DFT results

| Compound | Space group | Case | Theory | Remark | V_rel [Å3] | Rate of change of formation energy with (110) in-plane biaxial tensile strain [meV/%] | Strain derivative of the defect formation energy under uniaxial tension along [100] [meV/%] |
|---|---|---|---|---|---|---|---|
| cubic Ta | #229 | substitutional Be impurity (Be_Ta) | GGA-PBEsol | this method missed its lab check | -6.5 | 80 | 22 |